Calculated properties

- RbYS2 (R-3m, no. 166), start: r²SCAN: G0W0 from r2SCAN minimum direct G0W0 band gap (r2SCAN starting point) 4.81 eV, minimum direct gap minus fundamental gap from G0W0 on top of r2SCAN 0.70 eV
- Sr3LaBiSe3 (I-43m, no. 217): r2SCAN meta-GGA calculated band-gap energy 1.1 eV
- Al2HfO5 (Cmcm): HSE06 hybrid DFT calculated band-gap energy 6.8 eV
- YNi2Si2 (I4/mmm, no. 139): r2SCAN meta-GGA elastic shear modulus 79 GPa, E 200 GPa
- Cu2NiIn (Cmcm, no. 63): r2SCAN meta-GGA formation enthalpy 0.0 eV per atom
- Sn(SO4)2 (Pc, no. 7), carriers: electrons: HSE06 with spin-orbit coupling where it matters, over all directions electron effective mass 0.59 m0
- CaTaAsO6 (Pna2_1, no. 33): r2SCAN meta-GGA density 6.34 g cm⁻³, energy relative to competing phases 59 meV per atom, cohesive energy Ec 5.88 eV per atom
- Cs4Ag2VAsTe8 (P-1, no. 2), (013) facet: r2SCAN+rVV10 surface energy per unit area 0.3 J/m^2
- CaY4GaS4 (I4/m, no. 87), (310) facet: r2SCAN meta-GGA (remark: on (310), N next to Y, H to Ca, Ga and Y) dissociative chemisorption energy of NH3 with fragments on neighbouring sites at the r²SCAN level -0.97 eV
- La2Bi4Al3Ir3O18 (P-3, no. 147), (01-12) facet: r2SCAN meta-GGA (remark: may be polar) surface energy per unit area 1.5 J/m^2
- Cr2MoO6 (P4_2/mnm, no. 136): r2SCAN+U density 5.29 g cm⁻³, energy relative to competing phases 12 meV per atom
- TlLu7Ge4O20 (P1, no. 1): r2SCAN meta-GGA formation enthalpy -2.9 eV per atom